Crystal  System  Functional  Remark  Apparent activation energy relative to the separated reactants [eV]  Ea from the adsorbed state [eV]  ΔETS, inhibited minus uninhibited surface, each at its best site [eV]
a-SiO2 with a surface OH coverage of 4.1 per nm²  reaction Mo(cht)(CO)3 → Mo(cht)(CO)2* + CO (Mo(cht)(CO)3 = tricarbonyl(cycloheptatriene)molybdenum) at a full inhibitor layer of trimethoxy(propyl)silane (bound by Si(nPr)(OMe)3 + H* → SiC5H13O2* + CH4O; 2.8 per nm²), less one molecule per cell,, A = 1.45 nm² per cell  rev-vdW-DF2//r²SCAN+rVV10  not checked against measurements; from a constrained structure, not a true saddle; one patch of a glass that a learned potential made; the slab has a lower form  0.71  1.58  -0.12